We ran DFT (PBEsol) on Ag$_3$CuCo$_2$Sn$_2$ (Amm2, No. 38) (ε_[100] = -1.5%, uniaxial) and found that its maximum first-shell bond length around cobalt is 2.865 Å and its average lateral strain is 0.482 %. When Mg$_6$CoNi$_2$ (P2, No. 3) (under biaxial strain of +2% in the (001) plane) is calculated with DFT (PBEsol), the maximum first-shell bond length around cobalt is 2.700 Å and the out-of-plane strain ε$_⊥$ for the (001) orientation is -1.691 %. We ran DFT (PBE) on RuCo$_2$NiSi$_8$ (P2/m, No. 10) (under biaxial strain of -1.2% in the (100) plane) and found that its maximum first-shell bond length around cobalt is 2.336 Å and its out-of-plane strain ε$_⊥$ for the (100) orientation is 1.385 %. When RuRhCo2 (Cm) (-2% biaxial strain in the (010) plane) is calculated with DFT (PBE), the maximum first-shell bond length around cobalt is 2.697 Å and the out-of-plane strain ε$_⊥$ for the (010) orientation is 1.805 %. We ran DFT (PBE) on RhCo$_3$ (Cmmm, No. 65) (under biaxial strain of -0.8% in the (010) plane) and found that its maximum first-shell bond length around cobalt is 2.565 Å and its out-of-plane strain ε$_⊥$ for the (010) orientation is 0.965 %. We ran DFT (PBE) on Fe$_7$Co$_6$Ni (P2/m, No. 10) (under biaxial strain of -1% in the (001) plane) and found that its maximum first-shell bond length around cobalt is 2.474 Å and its out-of-plane strain ε$_⊥$ for the (001) orientation is 1.218 %. When Fe$_7$Co (Cmmm, No. 65) is calculated with DFT (PBE), the maximum first-shell bond length around cobalt is 2.464 Å. We ran DFT (PBE) on Li$_4$CuCoO$_4$ (P2/m, No. 10) (under biaxial strain of -1% in the (001) plane) and found that its maximum first-shell bond length around cobalt is 1.889 Å and its out-of-plane strain ε$_⊥$ for the (001) orientation is 0.737 %. When Fe7Co5Ni2 (P2/m) (+1% biaxial strain in the (001) plane) is calculated with DFT (PBEsol), the maximum first-shell bond length around cobalt is 2.893 Å and the out-of-plane strain ε$_⊥$ for the (001) orientation is -1.125 %. When Co$_4$B$_3$ (C2/c, No. 15) (at 7.5 gigapascals) is calculated with DFT (PBEsol), the maximum first-shell bond length around cobalt is 2.226 Å and the volume change is -2.464 %. We ran DFT (PBE) on RuCo4Si10 (C2/m) (+1.5% uniaxial strain along [010]) and found that its maximum first-shell bond length around cobalt is 2.400 Å and its average lateral strain is -0.511 %. When CoAu$_2$CuSn$_4$ (P2/m, No. 10) (ε_[001] = +0.75%, uniaxial) is calculated with r2SCAN meta-GGA, the maximum first-shell bond length around cobalt is 2.647 Å and the average lateral strain is -0.214 %. We ran DFT (PBE) on CoAgCu2 (C2/m) (+2% biaxial strain in the (001) plane) and found that its maximum first-shell bond length around cobalt is 2.694 Å and its out-of-plane strain ε$_⊥$ for the (001) orientation is -2.593 %. When Fe$_2$Co$_3$PtNi$_6$ (Pm, No. 6) (under biaxial strain of -1% in the (010) plane) is calculated with DFT (PBEsol), the maximum first-shell bond length around cobalt is 2.585 Å and the out-of-plane strain ε$_⊥$ for the (010) orientation is 1.236 %. When Fe$_3$Co$_2$Pt (Imma, No. 74) (under biaxial strain of +1% in the (001) plane) is calculated with DFT (PBE), the maximum first-shell bond length around cobalt is 2.820 Å and the out-of-plane strain ε$_⊥$ for the (001) orientation is -1.063 %. When Co$_2$P (Pnma, No. 62) (under biaxial strain of -1.2% in the (100) plane) is calculated with DFT (PBEsol), the maximum first-shell bond length around cobalt is 2.946 Å and the out-of-plane strain ε$_⊥$ for the (100) orientation is 1.568 %. We ran DFT (PBEsol) on La2Co3 (Cmce) (+1.6% uniaxial strain along [001]) and found that its maximum first-shell bond length around cobalt is 2.419 Å and its average lateral strain is -0.703 %. When CoNiPAs (Pmm2, No. 25) (at 8 gigapascals) is calculated with r2SCAN meta-GGA, the maximum first-shell bond length around cobalt is 2.536 Å and the volume change is -4.033 %. When CoAl (Cm, No. 8) (under biaxial strain of -2% in the (010) plane) is calculated with DFT (PBEsol), the maximum first-shell bond length around cobalt is 2.828 Å and the out-of-plane strain ε$_⊥$ for the (010) orientation is 1.900 %. We ran DFT (PBE) on CoNiAl (Cm, No. 8) (under biaxial strain of -2% in the (001) plane) and found that its maximum first-shell bond length around cobalt is 3.186 Å and its out-of-plane strain ε$_⊥$ for the (001) orientation is 2.315 %. When CoGe$_2$ (Cmce, No. 64) (under biaxial strain of -0.5% in the (001) plane) is calculated with DFT (PBEsol), the maximum first-shell bond length around cobalt is 2.500 Å and the out-of-plane strain ε$_⊥$ for the (001) orientation is 0.370 %. We ran DFT (PBE) on ordered CoGe$_{0.25}$Si$_{0.75}$ (P2$_1$, No. 4) (at 2.5 gigapascals) and found that its maximum first-shell bond length around cobalt is 2.807 Å and its volume change is -1.189 %. When Ti$_6$Co$_3$Al$_7$ (Pmm2, No. 25) is calculated with DFT (PBE), the maximum first-shell bond length around cobalt is 2.806 Å. We ran DFT (PBEsol) on CoNi$_2$Si$_6$ (Immm, No. 71) (ε_[100] = -3%, uniaxial) and found that its maximum first-shell bond length around cobalt is 2.297 Å and its average lateral strain is 0.917 %.